{"formula": "AlHF2 adsorbed on Al/Co-terminated CoAl(110)", "xc": "r2SCAN+rVV10//rev-vdW-DF2", "remark": "the same calculation in rev-vdW-DF2 missed its lab check; the slab's lower magnetic state isn't used", "chemisorption or physisorption energy (negative if bound) [eV]": -3.05, "formation energy, ΔE_form, using solid Al, HF gas and H2 gas as references [eV]": -5.22}
{"formula": "polar orthorhombic (Pca21) HfO2 with Zr on 75% of the cation sites", "case": "stress-free, one quasi-random Zr24Hf8O64 cell, uniform polarization reversal through the tetragonal structure", "xc": "HSE06 on r2SCAN+rVV10 geometries", "calculated band gap (at the transition state) [eV]": 5.89}
{"formula": "surface dissociation step CH3C(CH)NH* + * → CH3C(CH)N* + H* on Al/Ni-terminated NiAl(110)", "xc": "r2SCAN+rVV10//rev-vdW-DF2", "remark": "the same calculation in rev-vdW-DF2 missed its lab check", "E_TS − E_IS, with the adsorbed reactant as initial state [eV]": 1.28}
{"formula": "low quartz (silica)", "case": "(C(O) + C(Si)) complex, charge +1, C1 symmetry, local vibrational mode: the highest of 3", "xc": "r2SCAN", "remark": "its lab check passed, but had no case like this", "harmonic isotopic shift Δν of the doubly labelled ¹³C₂ defect relative to the ¹²C₂ defect [1/cm]": -37.0}
{"formula": "phosphorus–tungsten neutral-atom pair in isolation", "case": "lowest-energy state found, with respect to the isolated atoms", "xc": "scalar-relativistic ωB97M-V", "remark": "not checked against measurements", "interaction potential at an internuclear distance of 0.25 Å [eV]": 10303.0, "interaction potential at an internuclear distance of 0.3 Å [eV]": 6556.9, "interaction potential at an internuclear distance of 0.35 Å [eV]": 4388.1, "interaction potential at an internuclear distance of 0.4 Å [eV]": 3048.4, "interaction potential at an internuclear distance of 0.45 Å [eV]": 2162.4, "interaction potential at an internuclear distance of 0.5 Å [eV]": 1553.9}
{"formula": "gas-phase MoI4 + AlH(CH3)2 ligand-exchange product complex before dissociation into MoHI3 and Al(CH3)2I", "case": "spin triplet", "xc": "ωB97X-D3(BJ)", "Al-I bond distance (bond that forms during the reaction) [angstrom]": 2.61, "Mayer bond order for the aluminum–iodine bond established in the course of the reaction": 0.63}
{"formula": "180° domain wall on the (11-20) plane in wurtzite ZnO", "case": "armchair 180° wall, a-lattice strained biaxially by +5%, ⊥ P_s", "xc": "PBEsol", "remark": "not checked against measurements", "domain wall formation energy per unit area [mJ/m²]": 122.4, "domain-wall sideways-motion barrier per unit area (entire wall advancing one step) [mJ/m²]": 54.2, "ΔP between the adjacent domains [μC/cm²]": 127.5}
{"formula": "a-Al2O3 with an OH site density of 7.2 sites/nm²", "case": "reaction butanal → C4H7O* + H* (as an enolate), at a gas pressure of 10 Pa, in a 1.11 nm² simulation cell", "xc": "transition-state theory on optB88-vdW//r2SCAN+rVV10", "remark": "r2SCAN+rVV10 missed its lab check on sticking probabilities; a by-product's leaving isn't counted; includes a surface proton's move; one patch of a glass that a learned potential made; the product can fall back, so it assumes a further step that takes 1 s; the slab has a lower form; with estimated vibrations", "lg(r_net / s⁻¹) per site, competing pathways excluded, T = 150 °C": -12.5, "lg(r_net / s⁻¹) per site, competing pathways excluded, T = 250 °C": -12.9, "lg(r_net / s⁻¹) per site, competing pathways excluded, T = 350 °C": -13.2, "lg(r_net / s⁻¹) per site, competing pathways excluded, T = 450 °C": -13.4}
{"formula": "gas-phase electron-impact dissociative ionization e + MoCl(OH) → Mo(OH)⁺ + Cl + 2e", "xc": "PBE0-D3(BJ)//ωB97X-D3(BJ)", "remark": "not checked against measurements", "thermochemical threshold E_th(0 K) [eV]": 11.78}
{"formula": "gas-phase dissociation In(allyl)Me2 → In(allyl)Me + CH3", "xc": "CCSD(T)//ωB97X-D3(BJ)", "remark": "not checked against measurements", "bond dissociation energy at 0 K [eV]": 2.66}
{"formula": "clean TiN(100)", "case": "reaction RuO4 → RuO3* + O* at a full inhibitor layer of trimethoxy(phenyl)silane (bound by SiPh(OMe)3 → SiC8H11O2* + CH3O*; 1.1 per nm²), less one molecule per cell,, at a gas pressure of 10 Pa, in a 1.78 nm² simulation cell", "xc": "transition-state theory on r2SCAN+rVV10", "remark": "not checked against measurements; an unconfirmed saddle; other bonds change too; with estimated vibrations", "log10(k_rev/s⁻¹) at 250 °C": -5.7, "log10 of the fraction of impinging molecules that react at 250 °C": 0.0}
{"formula": "pristine amorphous HfO2", "case": "reaction Hf(NMe2)4 → Hf(NMe2)3* + NMe2* (Hf(NMe2)4 = tetrakis(dimethylamido)hafnium), at a gas pressure of 10 Pa, in a 1.19 nm² simulation cell", "xc": "transition-state theory on HSE06-D3(BJ)//r2SCAN+rVV10", "remark": "r2SCAN+rVV10 missed its lab check on sticking probabilities; one patch of a glass that a learned potential made; other bonds change too; the adsorbed molecule has a nearly broken bond", "lg(r_net / s⁻¹) per site, competing pathways excluded, T = 150 °C": 4.1, "lg(r_net / s⁻¹) per site, competing pathways excluded, T = 250 °C": 4.1, "lg(r_net / s⁻¹) per site, competing pathways excluded, T = 350 °C": 4.0, "lg(r_net / s⁻¹) per site, competing pathways excluded, T = 450 °C": 4.0}
{"formula": "the gas-phase reaction MgCp(OiPr) → MgCp + OiPr", "xc": "CCSD(T)//PBE0-D3(BJ)", "remark": "not checked against measurements", "BDE_298 [kJ mol⁻¹]": 410.5}
{"formula": "diamond cubic silicon", "case": "(Zn(Si) + F(i)) complex, charge state 0, Cs symmetry", "xc": "HSE06 at r2SCAN's lattice", "d(F–Si) at the defect (64-atom host supercell, 1 k-point) [angstrom]": 1.642}
{"formula": "gas-phase reaction InI3 + H2S → InI2(SH) + HI", "xc": "PBE0-D3(BJ)", "absolute value of the TS imaginary frequency [1/cm]": 67, "S···H separation in the TS structure for the bond undergoing scission [angstrom]": 2.179, "In···I separation in the TS structure for the bond undergoing scission [angstrom]": 3.155, "length of the incipient I-H bond at the first-order saddle point [angstrom]": 1.681, "length of the incipient In-S bond at the first-order saddle point [angstrom]": 2.441}
{"formula": "clean CoSi2(111) surface with Si–Co–Si trilayer termination", "case": "surface Co atom (bonded to H and 7 Si; 0.5 Å below the adsorbate-free surface's top heavy atom) beside reacted HI (split into I (on Co and Si) and H (on Co)), adsorbed at a surface density of 0.91 × 10¹⁴ per cm²", "xc": "r2SCAN ΔSCF on r2SCAN+rVV10 geometries", "remark": "its lab check passed, but had no case like this; other products may be lower", "Co 2p3/2 binding energy shift relative to the substrate peak [eV]": -0.03, "initial-state component of the Co 2p3/2 binding energy shift with respect to the substrate line [eV]": 0.09, "final-state term of ΔE_B(Co 2p3/2) relative to the substrate peak [eV]": -0.12}
{"formula": "monoclinic (P21/c) ZrO2", "case": "clamped to the polar phase's (011) plane at 0% biaxial strain, in its own lowest orientation", "xc": "r2SCAN+rVV10", "remark": "not checked against measurements", "average clamped static dielectric constant": 24.8, "static permittivity normal to the film (at fixed strain, with its long axis at about 45° to the film's normal, its twofold axis in the film's plane and the normal within its acute angle)": 21.3, "mean high-frequency relative permittivity": 4.89, "smallest principal static relative permittivity, strain-clamped": 17.6, "middle eigenvalue of the static dielectric tensor at fixed strain": 26.7, "ε_max^S (static, largest principal value)": 30.1}
{"formula": "the gas-phase dissociation Ti(SH)⁻ → Ti⁻ + SH", "xc": "ωB97M-V//ωB97X-D3(BJ)", "remark": "not checked against measurements", "E_diss at 0 K [eV]": 4.12}
{"formula": "gas-phase dissociative electron attachment e⁻ + SbMe → Sb⁻ + CH3", "xc": "PBE0-D3(BJ)//ωB97X-D3(BJ)", "remark": "not checked against measurements", "thermochemical threshold E_th(0 K) [eV]": 1.06}
{"formula": "gas-phase reaction GeF4 + H2O → GeF3(OH) + HF", "xc": "transition-state theory on r2SCAN-D4//PBE0-D3(BJ)", "remark": "not checked against measurements; the barrier from the reactants' complex may be much higher", "log10(k′/s⁻¹), with k′ the pseudo-first-order rate constant at 100 Pa co-reactant and 200 °C": -1.0, "log10(k′/s⁻¹), with k′ the pseudo-first-order rate constant at 100 Pa co-reactant and 300 °C": -0.3, "log10(k′/s⁻¹), with k′ the pseudo-first-order rate constant at 100 Pa co-reactant and 400 °C": 0.3}
{"formula": "Cl_S point defect in suspended monolayer 2H-MoS2", "xc": "rev-vdW-DF2", "remark": "such values missed their lab check", "ε(+/0) − E_v [eV]": 1.16, "E_c − ε(+/0) [eV]": 0.57, "charge-state transition energy E(+1/0) on the absolute vacuum scale [eV]": -5.00, "ε(0/-) − E_v [eV]": 1.99, "E_c − ε(0/-) [eV]": -0.26, "charge-state transition energy E(0/-1) on the absolute vacuum scale [eV]": -4.17}
{"formula": "free-standing 1T-ZrS2 monolayer with C at the S site", "xc": "rev-vdW-DF2", "remark": "the same atoms are lower as another defect; a lower bound, as the guest's own compounds aren't counted; not checked against measurements", "formation energy for q = 0, Zr-rich, with μ_C set by graphite [eV]": 2.47, "formation energy for q = 0, S-rich, with μ_C set by graphite [eV]": 4.82}
{"formula": "the Σ3 (552)/(112)[1-10] asymmetric tilt grain boundary in fcc Al", "xc": "PBEsol", "remark": "the same calculation in r2SCAN missed its lab check; sensitive to the k-points", "σ_GB (grain boundary energy) [J m-2]": 0.198}
{"formula": "nitrogen–iodine neutral-atom pair in isolation", "case": "N → I (at rest), vs. E_lab, classical scattering on the repulsive part of V(r), lowest state found", "xc": "scalar-relativistic r2SCAN", "remark": "not checked against measurements", "nuclear stopping cross section at 111 eV [eV Å²]": 62.8, "nuclear stopping cross section at 333 eV [eV Å²]": 109, "nuclear stopping cross section at 1110 eV [eV Å²]": 172, "nuclear stopping cross section at 3331 eV [eV Å²]": 229}
{"formula": "4H-SiC", "sg": "P63mc", "case": "Fe on C's site, on the 2a site with 4 Si neighbours at a mean 1.89 Å", "xc": "HSE06", "remark": "less sure for a partly filled d or f shell; the host's gap may be too narrow; this method missed its lab check", "ε(3+/2+) − E_v [eV]": 0.34, "E_c − ε(3+/2+) [eV]": 2.79, "ε(2+/+) − E_v [eV]": 1.14, "E_c − ε(2+/+) [eV]": 2.00, "ε(+/0) − E_v [eV]": 1.89, "E_c − ε(+/0) [eV]": 1.25}
{"formula": "t-phase (P42/nmc) HfO2 with Y and Gd dopants on 6.25% and 6.25% of the cation sites and compensating vacancies on 3.12% of the O sublattice", "case": "fully relaxed Hf28Y2Gd2O62 supercell, one special quasi-random structure", "xc": "LDA", "remark": "the same calculation in r2SCAN+rVV10 missed its lab check; the tetragonal cell is distorted, and is tetragonal only on average", "average clamped static dielectric constant": 29.2, "smallest principal static relative permittivity, strain-clamped": 26.5, "middle eigenvalue of the static dielectric tensor at fixed strain": 30.2, "ε_max^S (static, largest principal value)": 30.9}
{"formula": "rupture of the Si–N linkage of Si(NH2)2F-NHSiH3, a molecular model of silicon nitride, by F⁻ together with NH4⁺ in aqueous medium", "case": "reactants plus 3 explicit H2O, preformed etchant complex conc. 1 M, associative mechanism", "xc": "ωB97M-V/C-PCM//B3LYP-D4", "remark": "this method missed its lab check", "G(product complex) − G(separated reactants) at 25 °C [kJ mol⁻¹]": -63.7}
{"formula": "a single Ru adatom on Cu(100) with Sb in a quarter of its top layer", "xc": "r2SCAN+rVV10", "remark": "the adatom is metastable, as it's lower once it enters or rearranges the surface; the added element's arrangement is assumed", "shortest adatom–Cu bond length at the global-minimum site [angstrom]": 2.42, "height h at the preferred adsorption site, above the top atom of the clean surface [angstrom]": 1.18, "atoms-in-molecules (AIM) charge at the lowest-energy site [e]": -0.03, "adatom local spin magnetic moment, magnitude, by Hirshfeld analysis at the energetically most favorable site [Bohr magnetons]": 2.02}
{"formula": "alpha-germanium", "case": "(C(Ge) + v(Ge)) complex, overall spin moment 1 μB when the defect charge is -1, 2 μB when it is -2", "xc": "HISS", "remark": "the spin is unsure; such values missed their lab check", "relaxation energy in charge state -1, from the equilibrium geometry of charge state -2 [eV]": 0.11, "Huang–Rhys factor in charge state -1, starting from the geometry of charge state -2": 10, "effective vibrational energy ħΩ of the charge -1 state along the -1/-2 configuration coordinate [meV]": 10, "relaxation energy in charge state -2, from the equilibrium geometry of charge state -1 [eV]": 0.13, "Huang–Rhys factor in charge state -2, starting from the geometry of charge state -1": 12, "effective vibrational energy ħΩ of the charge -2 state along the -1/-2 configuration coordinate [meV]": 11}
{"formula": "ligand-exchange equilibrium [Ta(C6H4O2)(OH)3(H2O)] + C6H6O2 ⇌ [Ta(C6H4O2)2(OH)(H2O)2] + H2O in water", "case": "ligand, in any protonation state: catecholate", "xc": "ωB97M-V/SMD//B3LYP-D4 with no outer waters", "remark": "not checked against measurements, and ωB97M-V/SMD's mean absolute error on binding constants is 8.1 log units", "log K at 25 °C": -1.1, "standard Gibbs free energy change for the reaction at 25 °C [kJ mol⁻¹]": 6.5}
{"formula": "an NbOI2-type monolayer of NbOI2", "case": "in a form with no polar shift, on the polar form's lattice", "xc": "HSE06 on r2SCAN+rVV10 geometries", "remark": "not checked against measurements", "energy relative to the polar phase [meV per 8-atom cell]": 57.17}
{"formula": "ZrO2/SiO2/(001) Si heterostructure", "case": "Si atom (bonded to 4 O at 1.61 to 1.65 Å; 2.5 Å into the amorphous SiO2 from the Si/SiO2 interface at the channel's lower face) in a stack", "xc": "HSE06 ΔSCF", "remark": "atoms' shifts narrowly missed their lab check; one small model of the interface; the frozen core made Si's shifts 12% too large in test molecules; includes this model's interface dipole", "Si 2p BE shift (reference: mean Si⁰ peak position inside the Si layer) [eV]": 3.16}